First-principles data

Compound  Case  Functional  Remark  Binding energy (positive if bound) relative to a free H atom and a free OH radical (charge +1 before and after) [eV]
regular C-C bond with added H and OH near the interface of SiO2 on the polar faces of 4H-SiC (model 4)  1.1 Å into the 4H-SiC from its (0001) silicon-face interface with SiO2 (interface 1)  DFT-HSE06  one site in one model; the defect moves or rebonds away from this site; a lower structure may be missing; its depth differs with its charge; not checked against measurements  4.86